{"compound": "Si on Hf's site near the interface of HfO2/SiO2 on Si(001)", "system": "4.5 Å inside the amorphous HfO₂ layer from interface 3 (second SiO₂/HfO₂ boundary), 7 O neighbours bonded", "method": "r2SCAN meta-GGA", "remark": "one site in one model; shallow levels aren't counted; includes a wider rearrangement of the stack", "Fermi-level-independent charge state within the band gap of Si [e]": 0.00}
{"compound": "Si dangling bond (backed by three O) with added SH near the interface of nitrided SiO2 on Si(001)", "system": "5.9 angstroms inside the SiO₂ (amorphous) from interface 1", "method": "r2SCAN meta-GGA", "remark": "one site in one model; shallow levels aren't counted; a lower structure may be missing", "Fermi-level-independent charge state within the band gap of Si [e]": 0.00}